{"compound": "tetragonal Hf3TiO8", "space_group": "P-4m2", "method": "DFT (PBE)", "computed lowest direct bandgap [eV]": 2.299}